an O vacancy with added 2 H near the interface of SiO2 on the polar faces of 4H-SiC (model 3), 0.8 Å into the amorphous SiO2 from interface 1, the Si face, (0001), of 4H-SiC against SiO2 by r²SCAN (remark: one site in one model; not checked against measurements) => energy of the passivation reaction with atoms taken from or returned to H2 molecules, for a Fermi level in the middle of the 4H-SiC band gap (negative when exothermic) -0.48 eV
oxygen vacancy with an added hydrogen atom near the interface of SiO2 deposited on the polar faces of GaN, 1.4 Å into the amorphous SiO2 from interface 2, the N face, (000-1), of GaN against SiO2 by HISS (remark: one site in one model; includes a wider rearrangement of the stack; the passivant doesn't stay bonded at the defect; not checked against measurements) => E_pass (vs. H2 molecules, E_F at GaN midgap, exothermic if negative) 0.24 eV
C replacing O, plus added H, near the interface of an amorphous HfO2 layer on amorphous InGa3Zn2O8, 6.8 Å into the amorphous InGa3Zn2O8 from interface 2 by r²SCAN (remark: one site in one model; the defect moves or rebonds away from this site; an unsure charge correction; the passivant doesn't stay bonded at the defect; includes a wider rearrangement of the stack; not checked against measurements) => energy of reaction for passivation, atoms referenced to H2 molecules, Fermi energy at midgap of a-InGa3Zn2O8 (negative = exothermic) -1.23 eV
O on N's site with added H near the interface of Si3N4 on the polar faces of Al0.25Ga0.75N, 4.1 Å into the Al0.25Ga0.75N from interface 1, the metal face, (0001), of Al0.25Ga0.75N against Si3N4 by HSE (remark: one site in one model; the passivant doesn't stay bonded at the defect; its depth differs with its charge; not checked against measurements) => E_pass (vs. H2 molecules, E_F at Al0.25Ga0.75N midgap, exothermic if negative) 1.34 eV
C on N's site with added H near the interface of pseudomorphic Al0.25Ga0.75N on GaN(0001), 4.2 Å into the GaN from interface 1, the Ga face, (0001), of GaN against Al0.25Ga0.75N by r²SCAN (remark: one site in one model; not checked against measurements) => E_pass (vs. H2 molecules, E_F at GaN midgap, exothermic if negative) -0.09 eV
N replacing O, plus added H, near the interface of an amorphous HfO2 layer on amorphous InGaZn4O7, 2.7 Å into the amorphous InGaZn4O7 from interface 1 by HSE (remark: one site in one model; includes a wider rearrangement of the stack; an unsure charge correction; its depth differs with its charge; the passivant doesn't stay bonded at the defect; not checked against measurements) => energy of reaction for passivation, atoms referenced to H2 molecules, Fermi energy at midgap of a-InGaZn4O7 (negative = exothermic) -2.13 eV
C on Ga's site with added H near the interface of Al2O3 on GaN(0001), 1.3 Å into the GaN from interface 1, the Ga face, (0001), of GaN against Al2O3 by HISS (remark: one site in one model; the passivant doesn't stay bonded at the defect; its depth differs with its charge; not checked against measurements) => E_pass (vs. H2 molecules, E_F at GaN midgap, exothermic if negative) -1.07 eV
Ge vacancy with added 2 H near the interface of pseudomorphic Si0.5Ge0.5 on Si(001), 3.5 Å into the Si0.5Ge0.5 from interface 1 by HSE (remark: one site in one model; not checked against measurements) => E_pass (vs. H2 molecules, E_F at Si0.5Ge0.5 midgap, exothermic if negative) -1.27 eV
C replacing O, plus added H, near the interface of an amorphous HfO2 layer on amorphous In3GaZn2O8, 2.5 Å into the amorphous In3GaZn2O8 from interface 1 by HSE (remark: one site in one model; includes a wider rearrangement of the stack; its depth differs with its charge; the passivant doesn't stay bonded at the defect; not checked against measurements) => energy of reaction for passivation, atoms referenced to H2 molecules, Fermi energy at midgap of a-In3GaZn2O8 (negative = exothermic) -0.53 eV
W on Ga's site with added H near the interface of amorphous HfO2 on amorphous InGaZnO4, 2.8 Å into the amorphous InGaZnO4 from interface 1 by r²SCAN (remark: one site in one model; includes a wider rearrangement of the stack; an unsure charge correction; its depth differs with its charge; not checked against measurements) => energy of reaction for passivation, atoms referenced to H2 molecules, Fermi energy at midgap of a-InGaZnO4 (negative = exothermic) -1.49 eV
a Si vacancy with added H near the interface of pseudomorphic Si0.75Ge0.25 on Si(001), 3.4 Å into the Si0.75Ge0.25 from interface 1 by r²SCAN (remark: one site in one model; not checked against measurements) => E_pass (vs. H2 molecules, E_F at Si0.75Ge0.25 midgap, exothermic if negative) -0.48 eV
•N≡Si2Ga dangling bond with an added H, near the interface of Si3N4 on polar-face GaN, 1.1 Å into the amorphous Si3N4 from interface 1, the Ga face, (0001), of GaN against Si3N4 by HISS (remark: one site in one model; a lower structure may be missing; not checked against measurements) => E_pass (vs. H2 molecules, E_F at GaN midgap, exothermic if negative) -1.96 eV
an O vacancy with added H near the interface of SiO2 on Si(001), 0.5 Å into the amorphous SiO2 from interface 1 by HSE (remark: one site in one model; not checked against measurements) => E(products) − E(reactants) for passivation by atom exchange with molecular H2, with ε_F at silicon midgap 0.74 eV
H-decorated S_Si near the (001) Si–Si3N4 interface, 3.3 Å into the Si from interface 1 by HISS (remark: one site in one model; not checked against measurements) => E(products) − E(reactants) for passivation by atom exchange with molecular H2, with ε_F at silicon midgap -0.09 eV
Si vacancy plus 4 H atoms near the interface of Si4O5N2 on an Si(001) substrate, 3.4 Å into the Si from interface 1 by r²SCAN (remark: one site in one model; a nearby site is lower; a lower state of another sort isn't counted; a broken-symmetry spin state; not checked against measurements) => E(products) − E(reactants) for passivation by atom exchange with molecular H2, with ε_F at silicon midgap -3.39 eV
V_O + H near the interface of a-Al2O3 on a-InGa3Zn2O8, 2.0 Å into the amorphous Al2O3 from interface 1 by HISS (remark: one site in one model; the defect moves or rebonds away from this site; an unsure charge correction; a lower structure may be missing; the passivant doesn't stay bonded at the defect; includes a wider rearrangement of the stack; not checked against measurements) => energy of reaction for passivation, atoms referenced to H2 molecules, Fermi energy at midgap of a-InGa3Zn2O8 (negative = exothermic) -2.04 eV
an O vacancy with added H near the interface of amorphous SiO2 on amorphous InGaZnO4, 3.1 Å into the amorphous InGaZnO4 from interface 2 by r²SCAN (remark: one site in one model; a lower structure may be missing; the passivant doesn't stay bonded at the defect; an unsure charge correction; its depth differs with its charge; not checked against measurements) => energy of reaction for passivation, atoms referenced to H2 molecules, Fermi energy at midgap of a-InGaZnO4 (negative = exothermic) -1.30 eV
SiO2 on Si0.5Ge0.5(001) coherently strained to Si, Si dangling bond (backed by two Si and one Ge, a centre of the Pb family) with added H near the interface, 0.9 Å into the Si0.5Ge0.5 from interface 1 by HSE (remark: one site in one model; a lower structure may be missing; this method missed its lab check) => E_pass (vs. H2 molecules, E_F at Si0.5Ge0.5 midgap, exothermic if negative) -1.09 eV
V_O–2H complex near the interface of a-Al2O3 on a-SiO2, 1.2 Å into the amorphous Al2O3 from interface 1 by r²SCAN (remark: one site in one model; includes a wider rearrangement of the stack; an unsure charge correction; a lower structure may be missing; not checked against measurements) => energy of reaction for passivation, atoms referenced to H2 molecules, Fermi energy at midgap of a-Al2O3 (negative = exothermic) 0.44 eV
V_O + H near the interface of a-La2O3 on a-SiO2, 3.1 Å into the amorphous La2O3 from interface 1 by r²SCAN (remark: one site in one model; a lower structure may be missing; the passivant doesn't stay bonded at the defect; includes a wider rearrangement of the stack; not checked against measurements) => energy of reaction for passivation, atoms referenced to H2 molecules, Fermi energy at midgap of a-La2O3 (negative = exothermic) -0.81 eV
a regular Ge-Ge bond with added 2 H near the interface of GeO2 on Ge(001) (model 2), 0.0 Å into the Ge from interface 1 by HISS (remark: one site in one model; the defect moves or rebonds away from this site; not checked against measurements) => E(products) − E(reactants) for passivation by atom exchange with molecular H2, with ε_F at germanium midgap -0.23 eV
near-interface Si2O≡Si• center with added H in HfSiO4/Si(001), 0.6 Å into the Si from interface 2, the lower (001) face of Si against HfSiO4 by r²SCAN (remark: one site in one model; a lower structure may be missing; the same calculation in HSE06 missed its lab check) => E(products) − E(reactants) for passivation by atom exchange with molecular H2, with ε_F at silicon midgap -1.17 eV
an O vacancy with added 2 H near the interface of amorphous HfO2 on amorphous SiO2, 2.7 Å into the amorphous HfO2 from interface 1 by HSE (remark: one site in one model; includes a wider rearrangement of the stack; a lower structure may be missing; not checked against measurements) => energy of reaction for passivation, atoms referenced to H2 molecules, Fermi energy at midgap of a-HfO2 (negative = exothermic) -0.27 eV
V_O carrying 2 extra H atoms near the amorphous Al2O3/orthorhombic Hf0.5Zr0.5O2(100) interface, 0.0 Å into the amorphous Al2O3 from interface 1 by HISS (remark: one site in one model; a lower structure may be missing; the passivant doesn't stay bonded at the defect; a nearby site is lower; a lower state of another sort isn't counted; its depth differs with its charge; not checked against measurements) => passivation energy ΔE_pass relative to gas-phase H2 (negative = exothermic), E_F at midgap of orthorhombic Hf0.5Zr0.5O2 -0.98 eV